Within PET-OMAD-S (machine-learned potential), Ca2CdPd2 in C2/m is found to have a volume per atom of 22.0 Å³/atom. Within DFT (PBEsol), AlGa<sub>5</sub>InAs<sub>7</sub> in R3m is found to have a volume per atom of 23.4 Å³/atom. Within DFT (PBEsol), Ru<sub>2</sub>TiCN<sub>2</sub> in P-3m1 is found to have a volume per atom of 9.5 Å³/atom. RuMoTi<sub>2</sub> in Fm-3m was studied in mBEEF, where its volume per atom equals 14.8 Å³/atom. NbTl<sub>2</sub>RbSe<sub>4</sub> in I-42m (at 3 GPa) was studied in r2SCAN+rVV10, where its volume per atom equals 28.6 Å³/atom. Sn<sub>2</sub>SiGeO<sub>8</sub> in I-4m2 was studied in r2SCAN-L, where its volume per atom equals 11.1 Å³/atom. Within MACE-MPA-0+D3(BJ) (machine-learned potential), InHS in P-1 (remark: doubtful: it relaxed to a cell whose proportions differ from the given one's by over 8%) is found to have a volume per atom of 24.2 Å³/atom. Within r2SCAN meta-GGA, Ti5In in P-62m (+1% biaxial strain in the (0001) plane) is found to have a volume per atom of 18.1 Å³/atom.